MACE-MPA-0 (machine-learned potential) run on BaCuSbSe3 (P21/m) finished: lowest optical phonon at the zone centre (negative if imaginary) = 36.29 cm⁻¹
hybrid DFT (HSE06) run on Nb2TiC3 (C2/m), (010) surface, 4.7 Å film (remark: doubtful: it includes the strain energy of another functional's geometry) finished: surface energy = 3.67 J/m²